Within MS1, InAgPt2 in P4/mmm, no. 123 is found to have an E_form of -0.30 eV atom⁻¹.

Within HSE, Ca2ZnO2Br2 in C2/m is found to have an E_form of -2.26 eV atom⁻¹.

Pd2La2PSbO2 in P4mm, no. 99 was studied in GGA-PBEsol, where its E_form equals -1.93 eV atom⁻¹.

In2PBi in I-42d, no. 122 was studied in GGA-PBEsol, where its E_form equals -0.04 eV atom⁻¹.

Zn2CuMgSe4 in I-42m, no. 121 was studied in PET-OMAD-S (machine-learned potential), where its E_form equals -0.60 eV atom⁻¹.

Within N12, Hg6CdSe5Te2 in R3m, no. 160 is found to have an E_form of -0.20 eV atom⁻¹.

Within GGA-PBEsol, AgInSn in P63mc is found to have an E_form of 0.02 eV atom⁻¹.

Within r²SCAN+SOC, W2TaMo3 in Cmm2 is found to have an E_form of -0.04 eV atom⁻¹.

Within AM05, Cd2Zn2Se3Te in Pm, no. 6 is found to have an E_form of -0.46 eV atom⁻¹.

Within TPSS, PdNb3 in Cmmm, no. 65 is found to have an E_form of -0.17 eV atom⁻¹.

AlGaIn3P5 in R3m, no. 160 was studied in PET-MAD-S 1.6 (machine-learned potential), where its E_form equals -0.44 eV atom⁻¹.

Within WC, Ag5InSb in P4/mmm is found to have an E_form of 0.08 eV atom⁻¹.

W2Ti3Si2C7 in R3m, no. 160 was studied in r²SCAN, where its E_form equals -0.05 eV atom⁻¹.

Within PET-OMat-S (machine-learned potential), TiZr4ScSi4 in P4/m, no. 83 is found to have an E_form of -0.84 eV atom⁻¹.

SrPdZn4 in F-43m was studied in SevenNet-0 (machine-learned potential), where its E_form equals -0.27 eV atom⁻¹.

BiMg2Li3O6 in C2/m, no. 12 was studied in MACE-MPA-0 (machine-learned potential), where its E_form equals -2.05 eV atom⁻¹.

Hg2GePbBi4 in I-4, no. 82 was studied in PET-OMAD-S (machine-learned potential), where its E_form equals 0.21 eV atom⁻¹.

GaIn3P3Sb in Cm was studied in optB88-vdW (remark: doubtful: it includes the strain energy of another functional's geometry), where its E_form equals -0.13 eV atom⁻¹.

Within LDA, CuPdHfGe2 in I-4m2, no. 119 is found to have an E_form of -0.43 eV atom⁻¹.

Within PET-OMAD-S (machine-learned potential), InSc2Y3N6 in Cmmm, no. 65 is found to have an E_form of -1.54 eV atom⁻¹.

Ni3CaSr2Si6 in C2/m, no. 12 was studied in GGA-PBEsol, where its E_form equals -0.61 eV atom⁻¹.

Pt2CdBaO6 in Amm2, no. 38 was studied in MACE-MPA-0 (machine-learned potential), where its E_form equals -1.16 eV atom⁻¹.

BaRuPb2O6 in R-3 was studied in BLYP, where its E_form equals -1.51 eV atom⁻¹.

Sn4SiGe3 in Pmm2, no. 25 was studied in r²SCAN, where its E_form equals 0.10 eV atom⁻¹.

Within r²SCAN, AlZnMn4 in Cmmm, no. 65 (remark: doubtful: the reference from which the result counts may be unsound) is found to have an E_form of 0.17 eV atom⁻¹.

Bi2CaO4 in C2/m, no. 12 was studied in rVV10, where its E_form equals -1.86 eV atom⁻¹.

Within r²SCAN, Cr2AlY6N3 in C2/m, no. 12 (remark: not the ground state) is found to have an E_form of -0.81 eV atom⁻¹.

Within SevenNet-0 (machine-learned potential), WTa2Si6 in C222, no. 21 is found to have an E_form of -0.45 eV atom⁻¹.

Within r²SCAN, B4As3P in Cm is found to have an E_form of -0.18 eV atom⁻¹.

Within MACE-MPA-0 (machine-learned potential), CuMo2B2 in Immm, no. 71 is found to have an E_form of -0.29 eV atom⁻¹.

AlGaIn4P2As4 in P1, no. 1 was studied in LDA, where its E_form equals -0.27 eV atom⁻¹.

Within GGA-PBEsol, MgBaSi in P4/nmm, no. 129 is found to have an E_form of -0.43 eV atom⁻¹.